According to SG4, TiTaCu2 [#10] has an average DOS within approximately ±0.2 eV of the Fermi level of 0.765 states/eV per atom and a mean carrier speed at the Fermi energy of 3.951 10⁵ m/s.
At the DFT-r2SCAN level, CsKCa2P2 [#99] shows a hole eff. mass (directional harmonic avg.) of 0.836 mₑ.
According to DFT-PBEsol, La2AuZn [Pm] has an atomic volume of 26 Å3/atom.
According to optPBE-vdW, Ba2PoTe [P4/mmm] has a mixing energy relative to BaPo and BaTe in the Fm-3m structure of 3.511 meV atom⁻¹.
At the DFT-PBEsol level, MgZn6In [#187] shows an atomic volume of 16 Å3/atom.
According to DFT-HSE06, RbLiCl2 [#129] (uniaxially strained by +2.4% along [001], zero transverse strain) has a theoretical minimum direct band gap of 6.333 eV.
According to DFT-PBEsol, CaSc2ZrO6 [R-3] has a calculated density of 3.982 g/cm^3, an average nearest-neighbor distance of 2.067 Å, a unit-cell edge length a of 5.533 Å, a length of lattice vector c of 14.97 Å and a mean distance between the scandium site and the 3 closest atoms of 2.030 Å.
At the DFT-r2SCAN level, CsRb2BiF6 [R3] (-0.5% biaxial strain in the (0001) plane) (remark: without LO-TO splitting) shows a highest Γ-point phonon frequency of 428 cm^-1.